Formula, Symmetry, System, experiment, Method, Remark, Result
monoclinic hafnia, -, "F–F defect pair (F_O–F_O), lowest-energy structure taken separately for each charge", -, DD-r2SCAN, not checked against measurements, "relaxation volume ΔV_rel of the 0 charge state -3.4 Å³; slope of the defect formation energy versus biaxial strain in the (001) plane (tensile positive) for charge state 0 61 meV/%; strain derivative of the defect formation energy under uniaxial tension along [100], charge state 0 86 meV/%"
hydrogen interstitial in melt-quenched amorphous InGaZnO4 (270 K/ps), -, "168-atom supercell, sample 7, E_F at the CBM, referenced to ½H2", -, HSE06 (relaxed in HSE06), a learned potential made the glass; not checked against measurements, "minimum formation energy among the sites for charge +1 -1.05 eV; formation energy E_f at the most favorable site for charge -1, with the -1 state restricted to the hydride 0.63 eV"
gas-phase dissociation Te(tBu)⁺ → Te + tBu⁺, -, -, -, ωB97M-V//ωB97X-D3(BJ), not checked against measurements, D(0 K) 0.62 eV
silicon (Si), -, substitutional Te (Te_Si), "Si (Fd-3m): defect level above the valence band 0.73 eV (for Te, double donor, Te+/Te2+ (A-center), optical threshold, approximate, photo-ESR), defect level below the conduction band 0.19 eV (for Te, double donor, D0 to D+, DLTS)", DD-RSH-CAM, a less sure level, transition level ε(+1/+2) measured from the VBM 0.62 eV; transition level ε(+1/+2) measured down from the CBM 0.47 eV
copper (Cu), No. 225, "randomly distributed Si_Cu substitutional defects, c = 2.9/100 per lattice site", -, LDA on PBEsol geometries, -, N(E_F) 0.30 states/(eV atom)
Mo(110) (clean surface), -, "C atom (in C3H7Si; bonded to 3 H and C) of reacted Si(nPr)Cl3 (split into C3H7Si (on Mo) and 3 × Cl (on Mo)), adsorption density 0.89 nm⁻²", -, RPBE ΔSCF on r2SCAN+rVV10 geometries, "not checked against measurements; other products may be lower; the hole is probably overscreened in this small cell; a charge-transfer final state, so the main line may lie higher", "core-level C 1s binding-energy shift (relative to C bonded to 3 H and C in gaseous Si(nPr)Cl3, after adding the adsorbate-free surface's work function) -1.04 eV"
AbA CaC AbA CaC AbA-stacked 5-layer MoSe2, -, "stacking listed bottom to top, anions in uppercase", -, r2SCAN+rVV10, -, "lattice constant set equal to that of the freestanding monolayer 3.302 Å; Δφ (electrostatic potential in vacuum, above minus below) 0.0 mV; out-of-plane 2D polarization (positive upward) 0.000 pC/m"
adsorbate-free α-Al2O3(0001), -, "ordered monolayer of the carboxylic acid C19H38O2 (R-COOH → RCOO* + H*, R = octadecyl, H* on a surface anion)", -, r2SCAN+rVV10 on rev-vdW-DF2 geometries, "not checked against measurements; a small difference, which magnifies errors; at one density or more, a surface atom has sunk, which raises the work function, and another form may be as low", reaction energy per additional molecule as coverage goes from 2.56 to 3.41 nm⁻² (negative if favourable) -4.7 eV
B2 MgAu, Pm-3m, "averaged over orientations, single crystal with fully diffuse surfaces", -, r2SCAN + a Boltzmann size-effect model, not checked against measurements; its bulk resistivity comes from a calculation that missed its lab check, "ρ_film (5 nm, 295 K) 14.0 micro-ohm cm; ρ_film (10 nm, 295 K) 10.1 micro-ohm cm; ρ_film (20 nm, 295 K) 7.87 micro-ohm cm; ρ_film (50 nm, 295 K) 6.53 micro-ohm cm"
the reaction Si2Cl6* → SiCl2SiCl3* + Cl* on Si-terminated Mo3Si(110), -, -, -, rev-vdW-DF2, not checked against measurements, ΔE_r (each adsorbed species calculated separately) -1.39 eV
4H-silicon carbide, -, "N–O defect pair (N_C–O_i), 4H polytype, charge 0, spin 1/2, on the quasi-cubic site of C, about Cs symmetry, nucleus: Si with 4 C at 1.88 to 1.89 Å, 2.71 Å from the atom with the most spin, mean of 2 alike", -, hybrid DFT (HSE06), this charge is never the stable one; the isotropic part lacks core polarization, weakest principal silicon-29 hyperfine coupling -21.2 MHz; intermediate-magnitude principal value of the ²⁹Si hyperfine tensor -21.7 MHz; largest-magnitude principal component of A(²⁹Si) -23.9 MHz
α-cristobalite SiO2(101) with 4.9 single Si-OH groups per nm², -, "reaction OH* + aniline → NHPh* + H2O (surface group's replacement), surface cell area 1.63 nm²", -, ωB97M-V//r2SCAN+rVV10 with a CCSD(T) cluster correction, not checked against measurements, adsorption energy before reaction (negative if bound) -0.82 eV; E_rxn (separated products vs. separated reactants) 0.18 eV; energy change from separated reactants to products still adsorbed on the surface -0.07 eV; energy of desorption of the gaseous product 0.25 eV